DFT results

## Ca4ZrN4 (space group P-1, No. 2)
r2SCAN meta-GGA results
Vzz at the Zr nucleus: -8.43 ×10²¹ V/m²
(Vxx − Vyy)/Vzz at the Zr site: 0.19
absolute value of the nuclear quadrupole coupling constant of zirconium: 35.9 MHz
highest nuclear quadrupole resonance frequency of zirconium: 10.7 MHz

## Mn4NiAl5 (space group P4/mmm, No. 123)
r2SCAN meta-GGA results
Vzz at the Ni nucleus: 1.43 ×10²¹ V/m²
(Vxx − Vyy)/Vzz at the Ni site: 0.00
absolute value of the nuclear quadrupole coupling constant of nickel: 5.61 MHz
highest nuclear quadrupole resonance frequency of nickel: 2.80 MHz

## TlAgInCl6 (space group C2)
r²SCAN+rVV10 results
Vzz at the Tl nucleus: -2.95 ×10²¹ V/m²
(Vxx − Vyy)/Vzz at the Tl site: 0.33
Vzz at the Ag nucleus: -8.78 ×10²¹ V/m²
(Vxx − Vyy)/Vzz at the Ag site: 0.10
Vzz at the In nucleus: -3.95 ×10²¹ V/m²
(Vxx − Vyy)/Vzz at the In site: 0.73

## MnFeAl2 (space group Cmmm, No. 65)
r2SCAN meta-GGA results
Vzz at the Al nucleus: -0.85 ×10²¹ V/m²
(Vxx − Vyy)/Vzz at the Al site: 0.06
absolute value of the nuclear quadrupole coupling constant of aluminum: 3.02 MHz
highest nuclear quadrupole resonance frequency of aluminum: 0.904 MHz